DFT results

DFT-PBE predicts that Heusler VCo2Si has an average band velocity magnitude at E_F of 1.900 10⁵ m/s and a maximum site-projected spin moment of 1.096 μ_B.

r2SCAN+D3(BJ) gives a sheet of W2Se3S (Cm) (1 layer) a cleavage energy E_cl of 0.44 J/m².

PET-OMat-S (machine-learned potential) gives the (110) surface of RhCoAl2 (P4/mmm) (8.3 Å film) a surface energy σ of 1.90 J/m².

PBE+D3(BJ) gives a two-dimensional structure of Sb2Se3 (Pnma, #62) (2 layers) an EA of 4.22 eV. In the lab, Sb2Se3 (Pnma) shows an electron affinity of 4.15 eV.

DFT-HSE06 predicts that the (11-20) surface of Al2SbP (R3m) (8.2 Å film) has an EA of 4.05 eV.

DFT-r2SCAN gives a neutral Ga-on-Se antisite (3-fold site) in GaTa4Se8 (F-43m) (26-atom cell, from the pure elements) (remark: doubtful: it includes the strain energy of another functional's geometry) a formation enthalpy of 2.84 eV.

r2SCAN+D4 gives SrCaAsI (Pmm2, #25) a calculated max. energy gap near E_F of 1.048 eV and a calculated occupied-unoccupied gap of 1.048 eV.

DFT-PBE gives HfZr2TiSi4 (Pm) a DOS within ~0.4 eV of E_F of 0.343 states/eV per atom.

DFT-r2SCAN predicts that a RuNiGeSi(010) slab (Pmn21, #31) (16.5 Å film) has a mean distance to the closest neighbouring atom of 2.357 angstrom, a separation of the film's two opposite outermost atomic planes of 15.52 angstrom and a min. internuclear distance of 2.317 angstrom.

DFT-PBE gives InAg2AuO2 (P21/m) a DOS within ~0.4 eV of E_F of 0.144 states/eV per atom.

DFT-HSE06 predicts that Lu2AlGaO6 (R3) has a calculated band gap of 6.35 eV.

PET-OMAD-S (machine-learned potential) predicts that a sheet of Nb4S2Te5Se has an enthalpy of mixing from the two-dimensional end members Nb2SSe3 and Nb2STe3 of the same structure type of -4.907 meV atom⁻¹.

DFT-r2SCAN predicts that a HfTaC2(11-20) slab (R-3m, #166) (6.4 Å film) has a surface energy σ of 3.66 J/m².

DFT-PBEsol predicts that Ta3NbCr2N6 (P3, #143) has a calculated band gap of 0.00 eV.

DFT-PBE predicts that the (0001) surface of WPb2 (P6222) (5.1 Å film) has a DOS within ~0.2 eV of E_F of 1.044 states/eV per atom.

DFT-PBE predicts that a two-dimensional structure of InGaSSe (remark: doubtful) has an ionization potential (IP) of 6.30 eV.